{"compound": "Pt8Ge3Si5", "space_group": "Pm", "method": "r²SCAN", "lattice constant a [Å]": 5.663, "cell length b [Å]": 7.302, "unit-cell parameter c [Å]": 6.037}
{"compound": "SrPt2", "space_group": "Fd-3m", "system": "neutral Sr vacancy, 24-atom cell, Pt-rich", "method": "optB88-vdW", "remark": "doubtful: it includes the strain energy of another functional's geometry", "ΔEf [eV]": -0.22}
{"compound": "MgZnO2", "space_group": "R3m", "system": "(11-20) surface, 8.1 Å film", "method": "GGA-PBEsol", "IP [eV]": 5.54}
{"compound": "InN", "space_group": "F-43m", "system": "(110) surface, 10.6 Å film", "lab value": "InN (P63mc): electron affinity 5.8 eV (approximate)", "method": "r²SCAN", "electron affinity χ [eV]": 4.77}